DFT results

With r²SCAN, we obtain for TbPt4Ag (space group F-43m) a shear modulus G of 78 GPa and a modulus of elasticity in tension of 207 GPa.
With r²SCAN, we obtain for the (11-1) ZnSnSbP surface (space group Cc) a specific surface energy of 0.61 J/m2.
With r2SCAN+U+rVV10, we obtain for CdMnI4 (space group C2/m) a bulk modulus B of 19 GPa.
Calculations on WIr11 (space group P-3m1) (spin-unpolarized) with r²SCAN yield an average volume per atom of 14.3 A^3/atom.
With HSE06+D3, we obtain for K4BeAs2 (space group R-3m) a net magnetic moment μ of 0.00 Bohr magnetons per atom.
Calculations on Ti3Ta2C4 (space group C2/m) (face: (3 1 -2), rich: C) with r²SCAN yield a surface energy of the most stable (31−2) termination in the C-rich limit of 2.07 J/m2 and a WF of the (31−2) termination with the lowest surface energy at the C-rich chemical potential limit of 3.89 eV.
With r2SCAN+rVV10, we obtain for CsKGeS2 (space group P-1) a net magnetic moment μ of 0.00 Bohr magnetons per atom.
With the study of adsorption in HSE06+D4 (starting from r2SCAN's structures), we obtain for the (010) surface of ZrTi2Ge (space group Cmcm) an adsorption energy of hydrogen from HSE06 with the D4 dispersion correction of -0.60 eV.